Computed values

[DFT (r2SCAN)] WGe2 (space group I4/mmm): elastic shear modulus = 154 GPa, Young's modulus (Y) = 365 GPa